Computed values

compound & case & theory & remark & average ionization potential of the two surfaces [eV] & electron affinity referenced to the mean vacuum level of the two surfaces [eV] & theoretical electronic band gap (counting any surface states) [eV] \\
\hline
free-standing (111) slab of monoclinic (P21/c) HfO$_2$ with 5 cation layers & bare & r2SCAN+rVV10 & not checked against measurements; the k-mesh can miss a band edge & 7.18 & 2.64 & 4.54 \\